DFT results

PdPt2Cu2 in Cmmm | r2SCAN | mean Bader charge (Pd) -0.25 e | mean Bader charge (Pt) -0.20 e | mean Bader charge (Cu) 0.33 e
Ag2 F8 Pb1 Ti1 in P2/m, No. 10 | r2SCAN | mean Bader charge (Ag) 0.82 e | mean Bader charge (Pb) 1.64 e | mean Bader charge (Ti) 2.53 e | mean Bader charge (F) -0.73 e
As1 Au1 Se1 in P21/c, No. 14 | r2SCAN+rVV10 | mean Bader charge (Au) -0.08 e | mean Bader charge (As) 0.35 e | mean Bader charge (Se) -0.27 e
Al2 Ga8 Zn1 in P4/mmm, No. 123 | r2SCAN | mean Bader charge (Zn) -0.05 e | mean Bader charge (Ga) -0.17 e | mean Bader charge (Al) 0.70 e
Ni1 Pt1 Sn1 in P21/m, No. 11 | r2SCAN | mean Bader charge (Ni) -0.04 e | mean Bader charge (Pt) -0.79 e | mean Bader charge (Sn) 0.83 e
Cr(PO4)F in C2/c | r2SCAN+U | mean Bader charge (Cr) 2.23 e | mean Bader charge (P) 3.90 e | mean Bader charge (O) -1.37 e | mean Bader charge (F) -0.67 e
C8H12Cd2O11 in P-1, No. 2 | r2SCAN+rVV10 | mean Bader charge (Cd) 1.45 e | mean Bader charge (H) 0.35 e | mean Bader charge (C) 0.85 e | mean Bader charge (O) -1.26 e
La2ScCo9 in R-3m | r2SCAN | mean Bader charge (La) 1.09 e | mean Bader charge (Sc) 1.61 e | mean Bader charge (Co) -0.42 e
Ba5Sr7 in C2/m | r2SCAN | mean Bader charge (Ba) 0.27 e | mean Bader charge (Sr) -0.19 e
Ba1 O5 Ru1 Sr2 in Immm, No. 71 | r2SCAN | mean Bader charge (Ba) 1.56 e | mean Bader charge (Sr) 1.55 e | mean Bader charge (Ru) 1.78 e | mean Bader charge (O) -1.29 e
ordered K0.5Li0.5PbBr3 in R3, No. 146 | r2SCAN+rVV10 | mean Bader charge (K) 0.84 e | mean Bader charge (Li) 0.92 e | mean Bader charge (Pb) 1.21 e | mean Bader charge (Br) -0.70 e
Cr1 Sb1 Se2 in R-3m, No. 166 | r2SCAN | mean Bader charge (Cr) 1.25 e | mean Bader charge (Sb) 0.38 e | mean Bader charge (Se) -0.82 e